First-principles data

## ZrHf2O6 (space group C222)
DFT (PBEsol) results
elastic Debye temperature: 193.3 K

## rhombohedral Al2 As1 Sb1 (space group R3m)
DFT (PBE) results
elastic Debye temperature: 322.8 K
hole mass (harmonic mean over directions): 0.177 m_e

## SiGe (space group R-3m)
DFT-LDA results
elastic Debye temperature: 467.6 K

## tetragonal Ge3 Sn1 (space group P-4m2)
vdW-DF results
elastic Debye temperature: 265.1 K